Simulation summary

According to HISS, interstitial In near the interface of amorphous SiO2 on amorphous InGaZnO4 (model 2) (distance to interface 1 = 0.6 Å, in a-SiO2, CN(O) = 6 at q = +3, CN(O) = 6 at q = +1) (remark: one site in one model; one charge is only metastable; includes a wider rearrangement of the stack; not converged with the cell's size; the same calculation in HSE06 missed its lab check) has a transition level above valence band of amorphous InGaZnO4 (+3/+2) of 3.63 eV.